| Compound | Symmetry | Functional | Result |
|---|---|---|---|
| Pt3Pd | Cmmm | HSE06 | density of states within about 0.2 eV of the Fermi level 1.260 states/eV per atom; mean Fermi velocity 3.999 10⁵ m/s |
| LaInO3 | P21/m | HSE06 | calculated band gap 3.83 eV |
| ScZn3GaS6 | R3m | PBEsol | bulk modulus 71 GPa |
| Si3Te4 | R-3m | vdW-DF3-opt1 | formation energy 0.06 eV/atom |